Computed values

formula & symmetry & system & theory & result \\
\hline
SnMg₂SiN₄ & I-4 & with +3% equibiaxial strain applied parallel to (001) & PBEsol+D3(BJ) & computed widest band gap in the vicinity of the Fermi level 2.117 eV; computed occupied-unoccupied gap 2.117 eV \\
Zn₂SSe & R3m & V_Se⁰ center, 28 atoms per supercell, pure elements as reference & PET-OMAD-S (machine-learned potential) & formation enthalpy 3.05 eV \\
copper selenide Cu₃Se₂ & P-42₁m & P_Se center, 25% P-doped & DFT (PBEsol) & unit-cell parameter a 6.224 Å; c lattice constant 4.224 Å; average bond length at the dopant site (6 nearest neighbors) 2.325 Å \\
cadmium zinc sulfide CdZnS₂ & R3m & (11-20) slab, slab thickness = 3.9 Å & PBE+D3(BJ) & computed smallest direct gap 2.443 eV \\